Simulation summary

| compound | space group | case | method | result |
|---|---|---|---|---|
| Ag$_3$Na$_2$KP$_2$ | R$\bar{3}$m | Ni$_{\mathrm{Ag}}$, 1-in-12 replacement | r²SCAN | M$_{tot}$ per cell 1 μ_B; largest single-site spin moment (m$_{max}$) 0.758 μ_B |
| NbSe$_2$Br$_2$ | C2/m | isolated sheet, layer number N = 1 | HISS+SOC | calculated minimum direct band gap 2.526 eV |
| SnBeSb$_2$(110) surface | I$\bar{4}$2d | 6.4 Å thick | HSE06 | calculated E$_g$ 0.00 eV |
| AlPd$_2$Sr | P6$_3$/mmc | Pd$_{\mathrm{Al}}^{×}$, supercell size: 32 atoms | PBEsol+DMFT | maximum dynamically screened moment of a d shell in the paramagnetic state 0.016 μ_B; largest instantaneous d-shell magnetic moment 0.563 μ_B |